Simulation summary

According to DFT (PBE), SnMoO4F2 (Pmmm, no. 47) has an average DOS within approximately ±0.2 eV of the Fermi level of 0.237 states/eV per atom.

At the DFT (LDA) level, L12 Cu3Ag (Pm-3m, no. 221) (+2% biaxial strain in the (001) plane) (remark: doubtful) shows an average DOS within approximately ±0.2 eV of the Fermi level of 0.274 states/eV per atom.